Computed values

Task: estimate the PBE0-D3(BJ) result for the gas-phase reaction InCpCl2 → InCl2 + Cp (remark: not checked against measurements).
Answer: bond-breaking enthalpy at 298 K 210.0 kJ/mol and entropy change of the reaction at 298 K and 1 bar 187 J/(mol K)

Q: What does ωB97M(2)//PBE0-D3(BJ) give for the gas-phase reaction InCl2(NEtMe) → InCl(NEtMe) + Cl (remark: not checked against measurements)?
A: The bond-breaking enthalpy at 298 K is 372.4 kJ/mol.

Task: estimate the ωB97M-V//PBE0-D3(BJ) result for the gas-phase reaction BMe2(dmae) → BMe2 + dmae (dmae: 2-dimethylaminoethoxo) (remark: not checked against measurements).
Answer: bond-breaking enthalpy at 298 K 584.8 kJ/mol, Gibbs free energy of reaction at 298 K and 1 bar 515 kJ/mol, Gibbs free energy of reaction at 500 K and 1 bar 468 kJ/mol and Gibbs free energy of reaction at 700 K and 1 bar 421 kJ/mol

Q: What does ωB97M(2)//PBE0-D3(BJ) give for the gas-phase reaction InF3(OH2) → InF3 + H2O (remark: this method missed its lab check)?
A: The bond-breaking enthalpy at 298 K is 95.5 kJ/mol.

Task: estimate the CCSD(T)//PBE0-D3(BJ) result for the gas-phase reaction Si(CF3)(OMe)3 → Si(CF3)(OMe)2 + OMe (remark: not checked against measurements).
Answer: bond-breaking enthalpy at 298 K 523.0 kJ/mol

Task: estimate the ωB97M(2)//PBE0-D3(BJ) result for the gas-phase reaction CoCl2 → CoCl + Cl.
Answer: bond-breaking enthalpy at 298 K 404.0 kJ/mol

Q: What does ωB97M-V//PBE0-D3(BJ) give for the gas-phase reaction Hf(NMe2)4(NMe3) → Hf(NMe2)4 + NMe3 (remark: not checked against measurements)?
A: The bond-breaking enthalpy at 298 K is 44.8 kJ/mol, the Gibbs free energy of reaction at 298 K and 1 bar is -11 kJ/mol, the Gibbs free energy of reaction at 500 K and 1 bar is -48 kJ/mol and the Gibbs free energy of reaction at 700 K and 1 bar is -84 kJ/mol.

Task: estimate the PBE0-D3(BJ) result for the gas-phase reaction Ti(NHtBu)4 → Ti(NHtBu)3 + NHtBu (remark: not checked against measurements).
Answer: bond-breaking enthalpy at 298 K 326.7 kJ/mol and entropy change of the reaction at 298 K and 1 bar 207 J/(mol K)